With r²SCAN+SOC, we obtain for Pd2AuCu3 in #123 an E_form of -0.13 eV per atom.
With rev-vdW-DF2, we obtain for Sn2CdS2Se in #156 an E_form of -0.55 eV per atom.
With PBEsol, we obtain for Pb3ZnTe4 in C2/m an E_form of -0.29 eV per atom.
With rVV10, we obtain for PdTa2S4Se2 in #12 an E_form of -0.85 eV per atom.
With vdW-DF3-opt2, we obtain for Al2PSb in #31 an E_form of -0.34 eV per atom.
Calculations on Ti2AgB2 in #65 with RPA@r²SCAN yield an E_form of -0.56 eV per atom.
Calculations on PbSnO3 in Cmcm with SevenNet-0 (machine-learned potential) yield an E_form of -1.44 eV per atom.
With PET-OMat-S+D3(BJ) (machine-learned potential), we obtain for Cs2InGaSe4 in #5 an E_form of -0.94 eV per atom.
Calculations on Zr3C2 in #164 with LDA yield an E_form of -0.79 eV per atom.
With r2SCAN, we obtain for Y4Ti4SiGe3 in #107 an E_form of -0.78 eV per atom.
Calculations on SrIn2O4 in #227 with HSE06 (remark: doubtful: it includes the strain energy of another functional's geometry) yield an E_form of -1.98 eV per atom.
With LDA, we obtain for CsYS2O8 in P-3m1 an E_form of -2.48 eV per atom.
Calculations on ScSb2O4Cl in #123 with r2SCAN yield an E_form of -2.19 eV per atom.
Calculations on D019 Ti3In with r²SCAN+rVV10 (remark: doubtful: it includes the strain energy of another functional's geometry) yield an E_form of -0.20 eV per atom.
Calculations on Ga3AlBAs5 in #44 with r2SCAN yield an E_form of -0.30 eV per atom.
Calculations on full-Heusler TaFe2Al with rSCAN (remark: doubtful: it includes the strain energy of another functional's geometry) yield an E_form of -0.28 eV per atom.
With r²SCAN+rVV10, we obtain for ZnGe3O4 in #25 an E_form of -1.14 eV per atom.
With LDA, we obtain for Ga5AlPAs5 in P3m1 (remark: doubtful: it includes the strain energy of another functional's geometry) an E_form of -0.34 eV per atom.
With HSE06, we obtain for BaCuIn5 in #123 an E_form of -0.18 eV per atom.
Calculations on CdHgZnSe3 in #8 with LDA (remark: doubtful: it includes the strain energy of another functional's geometry) yield an E_form of -0.44 eV per atom.
Calculations on LuSbO4 in #12 with PBEsol yield an E_form of -2.31 eV per atom.
Calculations on Zr3SiC in #221 with MACE-MPA-0 (machine-learned potential) yield an E_form of -0.53 eV per atom.
Calculations on Rb3Ag3Sb2 in #166 with PBEsol yield an E_form of -0.30 eV per atom.
With HSE06, we obtain for TaNbC2 in #174 (remark: doubtful: it includes the strain energy of another functional's geometry) an E_form of -0.15 eV per atom.